a single Cu adatom on Si(100)-(2×1), with one F on each dimer atom, including any reaction with the surface | DFT-PBEsol (remark: the same calculation in r2SCAN+rVV10 missed its lab check; an atom lies within the surface; it reacts with the surface, and a lower structure may well be missing) | adatom adsorption energy vs. free atom, sign chosen so that positive means bound: 2.69 eV